Compound & Case & Theory & Remark & Adsorption energy (negative if bound) [eV] \\
\hline
CO adsorbed on W(110), with half a layer of O in threefold hollows (2×1) & coverage 0.88 per nm², intact & vdW-DF2 & not checked against measurements & -0.91 \\